DFT results

According to derived from a search for surface states (r²SCAN), Si(SO4)2 (Pnnm) (remark: may differ on a face or cut of like energy; a learned potential puts a cut that couldn't be used 0.13 J/m² lower) has a share of the crystal's semilocal gap that the face keeps of 77 %.